formula  symmetry  theory  remark  enthalpy of formation [eV atom⁻¹]
Ge3S3SeTe2  P31m, no. 157  r2SCAN+D3(BJ)-ATM  -  -0.09
CaRhNiSn2  I-4m2, no. 119  DFT (r2SCAN)  -  -0.46
V5S4  I4/m, no. 87  DFT (LDA)  doubtful: it includes the strain energy of another functional's geometry  -1.18
Sr2IrPtGe6  Amm2  PET-MAD-S 1.6 (machine-learned potential)  -  -0.62